Computed values

At the r2SCAN+rVV10 level, Si₃Ge(112) [diamond structure (110)] with a Ta₂C(011̄1) overlayer shows a minimum interfacial distance of 2.47 angstrom and an interface dipole Δ of -0.32 eV.

At the r2SCAN+rVV10 level, BaSrTi₂O₆(110) [perovskite (100)] with an Ir(100) overlayer shows a minimum interfacial distance of 2.04 angstrom and an interface dipole Δ of 1.17 eV.

According to r2SCAN+rVV10, Zn₂SnO₄(010) [spinel (110)] with a Ni(110) overlayer has a minimum interfacial distance of 1.87 angstrom and an interface dipole Δ of -0.58 eV.

According to r2SCAN+rVV10, P63/mmc Co(0001) on R-3m LiCoO2(0001) has a minimum interfacial distance of 2.60 angstrom and an interface dipole Δ of 2.88 eV.

At the r2SCAN+rVV10 level, NiO(100) with a Cu(100) overlayer shows a minimum interfacial distance of 2.06 angstrom and an interface dipole Δ of 0.49 eV.

At the r2SCAN+rVV10 level, HfS₃(001) with a TaRu(101) overlayer shows a minimum interfacial distance of 2.27 angstrom and an interface dipole Δ of 0.02 eV.

According to r2SCAN+rVV10, As₂Te₃(100) with a tetragonal YSi₂(001) overlayer has a minimum interfacial distance of 2.93 angstrom and an interface dipole Δ of 0.18 eV.

At the r2SCAN+rVV10 level, InS(010) with a Ti₃Al(101̄0) overlayer shows a minimum interfacial distance of 2.32 angstrom and an interface dipole Δ of -2.43 eV.